Computed values

| Formula | Space group | Method | Heat of formation [eV per atom] | measured |
|---|---|---|---|---|
| KB<sub>3</sub>H | I4/mmm | r2SCAN meta-GGA | -0.31 | - |
| LuAgF<sub>4</sub> | Cm | HSE06 hybrid DFT | -3.18 | - |
| ZrSiO4 | I41/amd | r2SCAN meta-GGA | -3.43 | formation enthalpy = -2033.4 kJ/mol (zircon) |
| K<sub>2</sub>HgSe<sub>4</sub> | I-42d | r2SCAN meta-GGA | -0.66 | - |
| Rb<sub>2</sub>KAlAs<sub>2</sub> | Ibam | r²SCAN+rVV10 | -0.67 | - |
| KAlW2O8 | P-3m1 | r2SCAN meta-GGA | -2.55 | - |
| NaLaVO<sub>4</sub> | P4/nmm | r2SCAN meta-GGA | -2.95 | - |
| AlB<sub>12</sub>C<sub>2</sub> | Cm | r2SCAN meta-GGA | -0.11 | - |
| LiAl(PO<sub>4</sub>)(OH) | P-1 | r2SCAN meta-GGA | -2.56 | - |
| LaOsBH | P4/nmm | r2SCAN meta-GGA | -0.53 | - |
| yellow-phase rubidium triiodoplumbate | - | DFT (PBE) | -1.02 | - |
| ScFe<sub>6</sub>Sn<sub>6</sub> | P6/mmm | r2SCAN meta-GGA | -0.06 | - |